{"formula": "Co2CuLa3O9", "sg": "P-3c1, #165", "xc": "r²SCAN+U", "heat of formation [eV per atom]": -2.47}
{"formula": "GaCr3Se5", "sg": "C2/m", "xc": "r2SCAN", "heat of formation [eV per atom]": -0.71}
{"formula": "MgAg2SrF6", "sg": "P2_1/c, #14", "xc": "r2SCAN", "heat of formation [eV per atom]": -2.83}
{"formula": "HgCaTlBr5", "sg": "C2/c, #15", "xc": "r²SCAN+rVV10", "heat of formation [eV per atom]": -1.27}
{"formula": "Mg14HfNb", "sg": "Amm2", "xc": "r2SCAN", "heat of formation [eV per atom]": 0.10}
{"formula": "In3PtY3Ge2", "sg": "P-62m, #189", "xc": "r2SCAN", "heat of formation [eV per atom]": -0.85}
{"formula": "Pd6La2Si3", "sg": "P-62m, #189", "xc": "r2SCAN", "heat of formation [eV per atom]": -0.85}
{"formula": "Ba8CoNb6O24", "sg": "P-3m1", "xc": "r²SCAN+U", "heat of formation [eV per atom]": -3.21}